Computed values

r2SCAN+rVV10 gives the (100) surface of RbAuTe2 (space group P4/mbm) a surface formation energy of 0.3 J/m².
DFT-r2SCAN predicts that the (11-1) surface plane of LiNb10O18 (space group P21/c, monoclinic) has a surface formation energy of 1.2 J/m².
DFT-r2SCAN predicts that the (01-12) surface of Tm5Ti3N8 (space group R-3m) has a surface formation energy of 1.2 J/m².
DFT-r2SCAN gives the (210) surface of HgAuSeF (space group Pmma) (remark: perhaps lowered by a distortion) a surface formation energy of 0.1 J/m².
r2SCAN+rVV10 predicts that the (11-1) surface plane of GdPdSi3 (space group P2/m, monoclinic) has a surface formation energy of 1.5 J/m².
DFT-r2SCAN gives the (112) surface of CaPdAlSi2 (space group I-4m2) a surface formation energy of 1.1 J/m².
DFT-r2SCAN gives the (110) surface of Hf2TcIr (space group Fm-3m) a surface formation energy of 2.6 J/m².
DFT-r2SCAN gives the (11-1) surface plane of Ca3MoO6 (space group P21/c, monoclinic) a surface formation energy of 1.1 J/m².
DFT-r2SCAN gives the (10-11) surface plane of Ba3Mn2O8 (space group R-3m, rhombohedral) a surface formation energy of 0.7 J/m².
r2SCAN+rVV10 predicts that the (010) surface plane of Rb2Cd5As4 (space group Cmcm, orthorhombic) has a surface formation energy of 0.6 J/m².
r2SCAN+rVV10 gives the (110) surface plane of chalcopyrite InGaP2 a surface formation energy of 0.9 J/m².
DFT-r2SCAN predicts that the (130) surface plane of Ca2Ni7P4 (space group Pmn21, orthorhombic) (spin-unpolarized) has a surface formation energy of 1.3 J/m².
DFT-r2SCAN predicts that the (001) surface plane of SrLaMgRuO6 (space group Pc, monoclinic) (remark: may be polar) has a surface formation energy of 1.4 J/m².
DFT-r2SCAN predicts that the (130) surface plane of LaTi4N6 (space group Cmcm, orthorhombic) has a surface formation energy of 1.1 J/m².
DFT-r2SCAN gives the (013) surface plane of Sr2Au5Zn5 (space group Pmmm, orthorhombic) a surface formation energy of 0.9 J/m².
DFT-r2SCAN gives the (112) surface plane of Sr2RhHfO6 (space group P21/c, monoclinic) a surface formation energy of 1.4 J/m².